Calculated properties

Within r2SCAN+rVV10, C₁₁H₂₀Cl₂GeN₂ (space group Cc) is found to have a n(Ge 4p) per atom summed over filled states of 1.6, an occupied Ge 4p band center relative to the valence band maximum of -2.17 eV, a n(C 2p) per atom summed over filled states of 2.9, an occupied C 2p band center relative to the valence band maximum of -4.83 eV, a n(Cl 3p) per atom summed over filled states of 5.5 and an occupied Cl 3p band center relative to the valence band maximum of -2.11 eV.
Fe₄Ti₃Si₄ (space group Immm) was studied in r2SCAN, where its n(Ti 3d) per atom summed over filled states equals 3.0, its titanium 3d band centre (filled states only, Fermi level at zero) equals -2.03 eV, its n(Fe 3d) per atom summed over filled states equals 6.9, its iron 3d band centre (filled states only, Fermi level at zero) equals -2.54 eV, its n(Si 3p) per atom summed over filled states equals 3.2 and its silicon 3p band centre (filled states only, Fermi level at zero) equals -3.71 eV.
Within r2SCAN, VMg₆H₁₆ (space group Fm3̄m) is found to have a n(V 3d) per atom summed over filled states of 4.0, a vanadium 3d band centre (filled states only, Fermi level at zero) of -2.48 eV, a n(H 1s) per atom summed over filled states of 1.5 and a hydrogen 1s band centre (filled states only, Fermi level at zero) of -4.41 eV.
Within r2SCAN, WTa₂Ge₆ (space group C222) is found to have a n(Ta 5d) per atom summed over filled states of 4.3, a tantalum 5d band centre (filled states only, Fermi level at zero) of -3.09 eV, a n(W 5d) per atom summed over filled states of 5.2, a tungsten 5d band centre (filled states only, Fermi level at zero) of -3.07 eV, a n(Ge 4s) per atom summed over filled states of 1.3 and a germanium 4s band centre (filled states only, Fermi level at zero) of -9.33 eV.